Computed values

Calculations on Ga-doped m-HfO₂ (P21/c), 18.8 cat% Ga, with 4.69% compensating O vacancies (fully relaxed Hf₂₆Ga₆O₆₁ supercell, one special quasi-random structure) with r²SCAN (remark: not checked against measurements) yield an energy above the polar orthorhombic phase (Pca2_1) of -80.2 meV per formula unit.
With r²SCAN, we obtain for Nd-doped m-ZrO₂ (P21/c), 12.5 cat% Nd, with 3.12% compensating O vacancies (fully relaxed Zr₂₈Nd₄O₆₂ supercell, one special quasi-random structure) (remark: not checked against measurements; the polar phase is strongly distorted) an energy above the polar orthorhombic phase (Pca2_1) of -12.3 meV per formula unit.
With r²SCAN, we obtain for monoclinic (P21/c) Hf0.5Zr0.5O2 with La on 6.25% of the cation sites, Ga on 6.25% of the cation sites and compensating vacancies on 3.12% of the O sites (stress-free, one quasi-random Hf14Zr14La2Ga2O62 cell) (remark: not checked against measurements) an energy above the polar orthorhombic phase (Pca2_1) of -29.3 meV per formula unit.
Calculations on monoclinic (P21/c) ZrO2 with Gd on 12.5% of the cation sites, Ti on 6.25% of the cation sites and compensating vacancies on 3.12% of the O sites (stress-free, one quasi-random Zr26Gd4Ti2O62 cell) with r2SCAN+rVV10 (remark: not checked against measurements; the polar phase is strongly distorted) yield an energy above the polar orthorhombic phase (Pca2_1) of -4.3 meV per formula unit.